Simulation summary

- clean Al(111), surface Al atom (bonded to 6 Al, and to C of the adsorbate; 0.6 Å above the adsorbate-free surface's top heavy atom) beside reacted InMe3 (split into C2H6In (on Al) and CH3 (on Al)), θ = 0.91 nm⁻²: r2SCAN ΔSCF on r2SCAN+rVV10 geometries (remark: its lab check passed, but had no case like this; other products may be lower) Al 2p3/2 binding energy (referenced to the Fermi level, calibrated to one measured line) 72.56 eV, XPS chemical shift of Al 2p3/2 from the substrate component -0.09 eV, Al 2p3/2 BE shift from the substrate line (initial-state part only) -0.16 eV, final-state contribution to the Al 2p3/2 core-level shift relative to the substrate peak 0.07 eV